Calculated properties

## ordered TiTa0.5Nb2.5 in #139
DFT (r2SCAN) results
states at the Fermi level per eV per atom of its element (Ti 3d): 1.42
states at the Fermi level per eV per atom of its element (Ta 5d): 0.97
states at the Fermi level per eV per atom of its element (Nb 4d): 1.04

## barium tritelluride in #51
r2SCAN+rVV10 results
states at the Fermi level per eV per atom of its element (Ba 5d): 0.041
states at the Fermi level per eV per atom of its element (Te 5s): 0.010
states at the Fermi level per eV per atom of its element (Te 5p): 0.14